Simulation summary

Br3PSr3 (space group Pm-3m) was studied in HSE06 (remark: doubtful: it includes the strain energy of another functional's geometry), where its formation energy per atom equals -2.01 eV atom⁻¹.